Computed values

Task: estimate the r2SCAN meta-GGA result for trigonal CoNi3Sn2 (space group P-3m1, no. 164).
Answer: density of electronic states g(E) within roughly 0.2 eV on either side of the Fermi level 0.668 states/eV per atom

Q: What does DFT (PBEsol) give for rhombohedral Ga5N3P2 (space group R3m, no. 160)?
A: The density of electronic states g(E) within roughly 0.2 eV on either side of the Fermi level is 0.051 states/eV per atom.

Q: What does TPSS give for cubic CoMo (space group Pm-3m, no. 221) (remark: not the ground state)?
A: The density of electronic states g(E) within roughly 0.2 eV on either side of the Fermi level is 1.071 states/eV per atom, the average electron speed at the Fermi level is 4.262 10⁵ m/s, the spin polarization near the Fermi level is 1.09 % and the maximum site-projected spin moment is 1.596 μB.

Q: What does WC give for rhombohedral Cu4Pt3 (space group R3m, no. 160) (+3% biaxial strain in the (10-10) plane)?
A: The density of electronic states g(E) within roughly 0.2 eV on either side of the Fermi level is 0.528 states/eV per atom.

Q: What does DFT (PBEsol) give for tetragonal MoV7 (space group P4/mmm, no. 123) (on the lattice of Nb7Mo)?
A: The density of electronic states g(E) within roughly 0.2 eV on either side of the Fermi level is 2.125 states/eV per atom.

Task: estimate the HSEsol result for trigonal Co6RhRu3 (space group P3m1, no. 156) (+3% uniaxial strain along [1-100]) (remark: doubtful).
Answer: density of electronic states g(E) within roughly 0.2 eV on either side of the Fermi level 0.460 states/eV per atom

Q: What does optB88-vdW give for monoclinic Ca2Pt6Si (space group C2/m, no. 12)?
A: The density of electronic states g(E) within roughly 0.2 eV on either side of the Fermi level is 0.345 states/eV per atom.

Q: What does r²SCAN+SOC give for AgAl4 (space group R-3m) (-3.6% uniaxial strain along [1-100])?
A: The density of electronic states g(E) within roughly 0.2 eV on either side of the Fermi level is 0.288 states/eV per atom.

Task: estimate the rev-vdW-DF2 result for monoclinic HfSe3 (space group P21/m, no. 11) (-1% uniaxial strain along [100]).
Answer: density of electronic states g(E) within roughly 0.2 eV on either side of the Fermi level 0.137 states/eV per atom, strain-induced change in total energy 0.882 meV per atom and uniaxial stress σ (positive in tension) -1.082 GPa

Q: What does MS-PBEl give for cubic InS (space group F-43m, no. 216) (at 1.5 GPa)?
A: The density of electronic states g(E) within roughly 0.2 eV on either side of the Fermi level is 0.575 states/eV per atom, the average electron speed at the Fermi level is 4.664 10⁵ m/s and the enthalpy with the I4/mmm phase taken as zero is 338.5 meV per atom.

Experimentally, MnPd (CuAuI type, P4/mmm) has an ordered moment of 4.4 μB (for Mn, 298 K, neutron diffraction).
Q: What does OFR2 give for tetragonal MnPd (space group P4/mmm, no. 123) (remark: not the ground state)?
A: The density of electronic states g(E) within roughly 0.2 eV on either side of the Fermi level is 0.355 states/eV per atom, the average electron speed at the Fermi level is 6.882 10⁵ m/s, the spin polarization near the Fermi level is -28.18 % and the maximum site-projected spin moment is 4.008 μB.

Task: estimate the HSE06 hybrid DFT result for monoclinic Au2CuNi3Sn2 (space group Pm, no. 6) (+2.4% uniaxial strain along [100], other dimensions held).
Answer: density of electronic states g(E) within roughly 0.2 eV on either side of the Fermi level 0.352 states/eV per atom

Q: What does HSEsol give for rhombohedral Al3RhZn2 (space group R-3m, no. 166) (at 10 GPa)?
A: The density of electronic states g(E) within roughly 0.2 eV on either side of the Fermi level is 0.212 states/eV per atom.

Q: What does DFT (PBEsol) give for orthorhombic HfMoV4 (space group Cmmm, no. 65) (on the lattice of TiV4Mo)?
A: The density of electronic states g(E) within roughly 0.2 eV on either side of the Fermi level is 1.197 states/eV per atom, the Voigt–Reuss–Hill shear modulus is 71.81 GPa, the polycrystalline Young's modulus (Hill) is 194.8 GPa, the Poisson's ratio (Voigt–Reuss–Hill average) is 0.357, the longitudinal sound velocity v_l (polycrystalline) is 5.804 km/s and the transverse elastic wave velocity in the polycrystal is 2.740 km/s.

Q: What does r²SCAN+rVV10 give for monoclinic Ag4Au5Cu (space group P2/m, no. 10)?
A: The density of electronic states g(E) within roughly 0.2 eV on either side of the Fermi level is 0.246 states/eV per atom.

Task: estimate the r2SCAN meta-GGA result for Y2FeC (space group Immm) (+0.5% biaxial strain in the (001) plane).
Answer: density of electronic states g(E) within roughly 0.2 eV on either side of the Fermi level 0.478 states/eV per atom, average electron speed at the Fermi level 3.374 10⁵ m/s, spin polarization near the Fermi level -10.64 % and maximum site-projected spin moment 1.831 μB